## In-Ga-Zn oxide (amorphous, 1:3:2 metal atomic ratio), Ga atom (neighbours O at 1.82, 1.83 and 1.84 Å; nearest metal Ga at 2.67 Å; 1.9 Å from the defect) with the most spin in its sphere at an O vacancy (charge +1; the missing O was bonded to 2 Ga and 1 Zn; nearest metals Ga at 1.9 Å, Ga at 1.9 Å, Zn at 2.8 Å, Ga at 3.2 Å and Ga at 3.3 Å)
r2SCAN results
remark: a learned potential made the glass; this form is never the stable one in HSE06
Ns↑ − Ns↓ in the atom's PAW sphere: 0.055 electrons
p-electron spin moment of the atom within its PAW sphere: 0.094 electrons
d-projected spin population within the atomic PAW sphere: 0.015 electrons

## CH3NCH2* on Rh(111)
detailed balance with unit sticking on r2SCAN+rVV10//rev-vdW-DF2 results
remark: the same calculation in rev-vdW-DF2 missed its lab check on binding energies; the slab's lower magnetic state isn't used
log10(k_des/s⁻¹) at 200 °C: -3.0
log10(k_des/s⁻¹) at 300 °C: 0.6
log10(k_des/s⁻¹) at 400 °C: 3.2

## single N-for-O substitution in an amorphous InGaZnO4 model obtained by cooling at 270 K ps⁻¹, charge +1, as N bonded to an O, with O bonded to Ga at 1.83 Å, In at 2.23 Å, Zn at 2.44 Å, and N bonded to Zn at 1.92 Å, In at 2.19 Å
r2SCAN results
remark: a learned potential made the glass
r(O–N): 1.548 Å
highest harmonic LVM wavenumber of the defect in a rigid host: 719 cm⁻¹
Bader partial charge on that oxygen: -0.93 e
Bader partial charge on that nitrogen: -0.81 e

## Al/Rh-terminated RhAl(110) with adsorbed HCl
rev-vdW-DF2 results
remark: some starts fell apart, so it may be short-lived
ΔZPE of adsorption: 0 eV
Bader charge on the adsorbate (net): -0.11 e
Δφ on adsorption at 1.01 nm² per adsorbate: 0.45 eV
largest harmonic frequency of the adsorbed species: 2240 cm⁻¹

## the aqueous cleavage of the Si-O bond of Si(OH)2(O⁻)-OSiH3 (a cluster model of SiO2 in an alkali) by OH⁻, 3 further explicit waters, etchant at 1 mol/L, associative path
B3LYP-D4/C-PCM results
remark: this method missed its lab check; continuum solvation is poor at so high a charge
ΔG at 25 °C from the lower to the upper of the two points defining the ωB97M-V barrier: 68.0 kJ/mol

## bixbyite indium sesquioxide [Ia-3], vacancy-Sn pair (V_In–Sn_In), charge -1, spin 1/2, on the In site with 6 O at a mean 2.18 Å and the In site with 6 O at a mean 2.19 Å, about C1 symmetry, nucleus: Sn with 6 O at 1.99 to 2.15 Å, part of the defect, 5.36 Å from the atom with the most spin
DD-PBE0 on HSE06 geometries results
remark: this charge is never the stable one
net spin within the atom's Voronoi cell: 0.000 electrons

## amorphous Al2O3 with 7.2 OH per nm², reaction O-H* + MoCl5 → O-MoCl4* + HCl at a full inhibitor layer of bis(dimethylamino)dimethylsilane (bound by SiMe2(NMe2)2 + H* → SiC4H12N* + C2H7N; 1.8 per nm²), less one molecule per cell,, 1.11 nm² cell
r2SCAN+rVV10 results
remark: one patch of a glass that a learned potential made; the slab has a lower form
transition-state H–Cl distance (reacting atoms): 1.51 Å
transition-state Mo–O distance (reacting atoms): 1.88 Å
transition-state O–H distance (reacting atoms): 1.25 Å
transition-state Mo–Cl distance (reacting atoms): 2.92 Å

## tetragonal dicobalt boride [I4/mcm]
RPBE//rev-vdW-DF2 results
remark: not checked against measurements
harmonic-level free energy change on formation from the elements at 200 °C: -0.242 eV atom⁻¹
harmonic-level free energy change on formation from the elements at 300 °C: -0.244 eV atom⁻¹
harmonic-level free energy change on formation from the elements at 400 °C: -0.247 eV atom⁻¹